Calculations on a (105) slab of Pb$_{2}$Se$_{3}$Tl (space group Immm) with r²SCAN+rVV10 yield a γ$_{surf}$ of 0.41 J/m2.

Calculations on Y4CO3 (space group P2/c) with r²SCAN yield a magnetic moment per atom of 0.00 μB per atom.

Calculations on the (310) surface of La4AuTe3 (space group Pm-3m) with r²SCAN+rVV10 yield a γ$_{surf}$ of 0.80 J/m2.

With r²SCAN, we obtain for a (310) slab of OTi$_{3}$V (space group Pm-3m) a γ$_{surf}$ of 2.01 J/m2.

With r²SCAN, we obtain for a (20-23) slab of hcp Y (space group P6$_{3}$/mmc) a work function Φ of 2.95 eV. Experimentally, Y (hcp, P63/mmc) has a work function of 3.1 eV (polycrystal).

With r²SCAN, we obtain for BaF$_{6}$Zr (space group Cmme) an elongation of the Wulff polyhedron of 1.2, a flatness of the Wulff construction of 1.472, a fractional area of the dominant set of symmetry-equivalent faces on the Wulff polyhedron of 38 %, an area-averaged γ of the equilibrium crystal shape (ECS) of 0.41 J/m2, a formation energy at a particle size of 5 nm of -4.112 eV per atom and a sphericity of the Wulff shape of 0.88.

Calculations on the (111) surface of Mn3Co20B6 (space group Fm-3m) with r²SCAN yield a γ$_{surf}$ of 2.37 J/m2.

Calculations on La$_{3}$PSb$_{2}$ (space group P-3m1) (ISPIN = 1) with r²SCAN+rVV10 yield a formation energy per atom of -1.59 eV per atom.

With HSE06 with independent particles, we obtain for ilmenite-type CuO$_{3}$V (space group R-3) (wavelength: 589) a HSE06 high-frequency dielectric constant in the independent-particle approximation of 11.02.

Calculations on the (10-12) surface of Gd2PdAl3 (space group P63/mmc) with r²SCAN yield a work function Φ of 3.24 eV.

With r²SCAN, we obtain for the (102) surface of CdIn2SnP4 (space group I-42m) a γ$_{surf}$ of 0.73 J/m2.

With r²SCAN+U, we obtain for Ca$_{8}$Mo$_{15}$O$_{32}$Sb (space group C2) a formation energy per atom of -2.31 eV per atom.

Calculations on Bi$_{6}$O$_{8}$S (space group R-3) with HSE06 yield a calculated E$_{g}$^dir of 3.22 eV, a calculated density of 8.11 g/cm^3 and an energy relative to competing phases of 43 meV atom⁻¹.

Calculations on Ag$_{3}$Dy$_{3}$Sb$_{4}$ (space group I-43d) with r²SCAN (remark: 4f moments left out) yield a magnetic moment per atom of 0.00 μB per atom.

With r²SCAN, we obtain for the (110) surface of Al2Se3 (space group Cc) (remark: may be polar) a γ$_{surf}$ of 0.44 J/m2.

With r²SCAN, we obtain for a (131) slab of GeNi$_{9}$Sr$_{2}$ (space group Cmmm) a γ$_{surf}$ of 1.52 J/m2.

Calculations on Zr3WN6 (space group Ia-3) with r²SCAN yield a calculated density of 7.20 g/cm^3, an energy relative to competing phases of 26 meV atom⁻¹ and a cohesion energy of 6.76 eV per atom.

With r²SCAN, we obtain for a (061) slab of AgLa$_{2}$Ni$_{2}$ (space group Cmmm) (ISPIN = 1) a γ$_{surf}$ of 0.90 J/m2.

With r²SCAN, we obtain for the (101) surface of Sc5GeSe5 (space group C2/m) a work function Φ of 3.82 eV.

With RPBE, we obtain for a (100) slab of AlMo$_{4}$Se$_{8}$ (space group F-43m) a RPBE-calculated oxygen adsorption energy ΔE_O* of 0.59 eV, an E$_{ads}$ of CO (RPBE) of -1.00 eV and an E$_{ads}$(O) − E$_{ads}$(CO) (RPBE) of 1.59 eV.

With r²SCAN, we obtain for a (001) slab of Cu$_{2}$GeS$_{2}$Te (space group Cc) a γ$_{surf}$ of 0.27 J/m2.

Calculations on Al$_{8}$AsIn$_{24}$P$_{31}$ (space group R3m) with r²SCANh yield an atomic volume of 24.2 Å3/atom.

Calculations on a (111) slab of BiIn$_{2}$Pr (space group P4/mmm) with r²SCAN yield a non-dissociative H$_{2}$O adsorption energy with the r2SCAN functional of -0.72 eV.

With PBEsol, we obtain for a (121) slab of AlO$_{3}$Y (space group Pnma) a γ$_{surf}$ of 1.58 J/m2.